{"compound": "W₂SiGe", "space_group": "C2/m", "method": "DFT-r2SCAN", "average distance from the W site to its 12 nearest neighbors [Å]": 2.813}
{"compound": "TaWAl₆ intermetallic", "space_group": "C2/m", "method": "DFT-PBEsol", "average distance from the W site to its 12 nearest neighbors [Å]": 2.777}